Calculations on ordered In$_{0.5}$Al$_{0.25}$Ga$_{0.25}$Te [P1] with DFT-PBEsol yield a bulk modulus B$_{0}$ of 23 GPa.
Calculations on Au$_{2}$ClHRb$_{4}$ [P2/m] with DFT-PBEsol yield a bulk modulus B$_{0}$ of 12 GPa.
With DFT-PBEsol, we obtain for MoTi$_{2}$Zn$_{3}$ [P4/mmm] a bulk modulus B$_{0}$ of 144 GPa.
With DFT-PBEsol, we obtain for Ni6Zn2C [Fm-3m] a bulk modulus B$_{0}$ of 212 GPa.
Calculations on CaGeIn$_{4}$O$_{8}$ [R3m] with DFT-PBEsol yield a bulk modulus B$_{0}$ of 111 GPa.
With DFT-PBEsol, we obtain for TiPtSi [Pnma] a bulk modulus B$_{0}$ of 206 GPa.
With DFT-PBEsol, we obtain for Al$_{4}$NiZn [I4$_{1}$/amd] a bulk modulus B$_{0}$ of 99 GPa.
With MACE-MPA-0 (machine-learned potential), we obtain for MgPt6Al [P4/mmm] a bulk modulus B$_{0}$ of 195 GPa.